- Pt3Sn(111) in contact with β-silicon nitride-structured Si3N4(10−10): r²SCAN+rVV10 (remark: this method failed its lab check) ideal work of separation 2.33 J/m2, min(W_sep, 2γ_metal) 2.33 J/m2, angle of contact 69 °
- PtCoO2(0001) on a Ni2Si(001) substrate: r²SCAN+rVV10 ideal work of separation 5.71 J/m2, shortest nearest-neighbour distance across the interface 2.28 Å, contact potential 0.31 eV
- hexagonal GaN(11-20) on a CoAl2O4(111) substrate: r²SCAN+rVV10 ideal work of separation 1.70 J/m2, shortest nearest-neighbour distance across the interface 1.82 Å, potential step due to the interface dipole -1.37 eV
- Pna21 ZnSiN2(010) on P2/c InNbO4(010): r²SCAN+rVV10 ideal work of separation 2.48 J/m2, shortest nearest-neighbour distance across the interface 1.68 Å, potential step due to the interface dipole 0.12 eV
- F-43m GaP(110) on Pnma CaSnO3(100): r²SCAN+rVV10 ideal work of separation 1.48 J/m2, shortest nearest-neighbour distance across the interface 1.96 Å, potential step due to the interface dipole 1.15 eV
- I41/amd Sn(110) on P63mc GaN(10-10): r²SCAN+rVV10 (remark: this method failed a lab check: work of separation) ideal work of separation 1.42 J/m2
- Mo3Ga(100) on a rhombohedral Al2O3(01-12) substrate: r²SCAN+rVV10 (remark: this method failed a lab check: work of separation) ideal work of separation 1.89 J/m2
- Sn(100) on Al-ended Ti2AlN(0001) (211 MAX structure): r²SCAN+rVV10 ideal work of separation 1.55 J/m2, min(W_sep, 2γ_metal) 1.19 J/m2, angle of contact 0 °, equilibrium interface separation deq 2.57 Å
- TlErS2(0001) on a Bi2In4S9(101) substrate: r²SCAN+rVV10 ideal work of separation 0.52 J/m2, shortest nearest-neighbour distance across the interface 2.97 Å, potential step due to the interface dipole -0.25 eV
- TiRu(111) on a SrMg2Bi2(0001) substrate: r²SCAN+rVV10 (remark: this method failed a lab check: work of separation) ideal work of separation 2.59 J/m2
- TiSi2(010) [Cmcm] on a FeS2(100) substrate: r²SCAN+rVV10 (remark: this method failed a lab check: work of separation) ideal work of separation 2.21 J/m2
- LaSF(001) on a Sr3Ti2O7(001) substrate: r²SCAN+rVV10 ideal work of separation 0.82 J/m2, shortest nearest-neighbour distance across the interface 2.88 Å, potential step due to the interface dipole 1.59 eV